Simulation summary

a Si dangling bond (backed by three O) with added H near the interface of SiO2 on Si(001) (model 2) (2.6 Å deep in a-SiO2, measured from interface 1) was studied in HSE06 (remark: one site in one model; shallow levels aren't counted; a lower structure may be missing), where its q for all E_F within the Si band gap equals 0.00 e.